MACE-MPA-0+D3(BJ) (machine-learned potential) gives a neutral nitrogen vacancy (V_N) (site 3 of 8) in GaAlN2 in #6 (32-atom cell, from the pure elements) a defect formation energy of 3.56 eV.
DFT (LDA) predicts that a neutral arsenic-on-platinum antisite (As_Pt) in PtAs2 in #164 (27-atom cell, As-rich) (remark: doubtful: it includes the strain energy of another functional's geometry) has a defect formation energy of 0.28 eV.